When interstitial O near the SiO2/4H-SiC interfaces on both polar faces (0.7 Å into the amorphous SiO2 from interface 1, the Si face, (0001), of 4H-SiC against SiO2, bonded to 1 C + 1 Si at charge +2, bonded to 1 Si at charge -2) is calculated with TASK (remark: one site in one model; a metastable level in HSE06; the same calculation in HSE06 missed its lab check), the +2/+1 trap level above the valence band edge of 4H-SiC is 0.23 eV and the +1/0 trap level above the valence band edge of 4H-SiC is 0.12 eV.
We ran HSE06 on Pd_{Al} in alpha-aluminum oxide (R-3c) (charge -1, spin 1, about C3 symmetry, nucleus: O with 4 Al at 1.82 to 2.01 Å, 4.22 Å from the atom with the most spin, mean of 3 alike) (remark: the sign means little, as η is near 1) and found that its electric quadrupole interaction constant eQV_zz/h of O-17 is 2.18 MHz and its asymmetry of the EFG tensor is 0.91.
When the gas-phase ligand exchange MoO2(acac)2 + BH3 → MoH(O)2(acac) + BH2OC(CH3)(CHC(CH3)(O)) (acac: acetylacetonate) is calculated with ωB97X-D3(BJ), the entropy of reaction at 298 K and 1 bar is 38.4 J/(mol K) and the ΔZPE of reaction is 12.8 kJ/mol.
We ran ωB97M-V//ωB97X-D3(BJ) on the product complex of the gas-phase abstraction Ir(acac)3 + OH → Ir(CH3C(O)CHC(CH2)O)(acac)2 + H2O (doublet; acac: acetylacetonate) (remark: not checked against measurements) and found that its enthalpy change from the free reactants at 298 K is -124.2 kJ/mol.